Compound	Symmetry	Theory	Result
CsBiHgTe3 (cesium bismuth mercury telluride)	#63	r²SCAN+rVV10 shifted to the HSE06 gap	calculated onset above band gap 0.40 eV; onset of direct absorption at 10 per μm 1.75 eV; efficiency of an ideal solar cell 0.5 μm thick by direct absorption 21.6 %
Cu6InGe (copper indium germanide)	#187	DFT-r2SCAN	interband ε2 (3 eV) 7.7; interband ε2 (5 eV) 7.2
Ag3(CO3)2	#2	r²SCAN+rVV10	bulk modulus 45 GPa
Y-Mg-Rh compound YMgRh2	#123	DFT-r2SCAN	volume 17.3 Å³/atom